DFT results

## monoclinic La2AlNiO6 (lanthanum aluminum nickel oxide) (C2/m)
DFT (PBEsol) results
remark: doubtful: the cell and its end members may not have kept one structure
ΔH_mix relative to LaNiO3 (Imma) and LaAlO3 (Imma): 56.28 meV/atom